DFT results

We ran Tersoff (force field) on ordered Ge<sub>0.125</sub>Si<sub>0.875</sub> in #115 ((001) plane strained biaxially by +3%) and found that its total energy per atom referenced to zero strain is 15.61 meV/atom and its mean in-plane normal stress in the tension-positive convention is 4.011 GPa.
We ran MACE-MPA-0 (machine-learned potential) on ordered Zr<sub>2</sub>Ge<sub>0.5</sub>Si<sub>0.5</sub> in #97 (ε<sub>biax</sub> = -4.5% in the (100) plane, all other strains zero) and found that its total energy per atom referenced to zero strain is 79.08 meV/atom and its mean in-plane normal stress in the tension-positive convention is -16.18 GPa.